GeSb2SeTe3 (No. 160) was studied in HSE06 (remark: doubtful: the step to a band edge, which was taken from another method's bands, may not hold here), where its calculated electronic band gap equals 0.42 eV. Within PBE, Y4Sc2InGaN8 (Pm) is found to have a calculated electronic band gap of 0.76 eV. BiF6Tl3 (No. 225) (at 2 GPa) was studied in PBE0, where its calculated electronic band gap equals 3.08 eV. Within PBE, ordered Cd0.25Zn0.75Te (No. 156) (+1.5% uniaxial strain along [0001]) is found to have a calculated electronic band gap of 0.72 eV.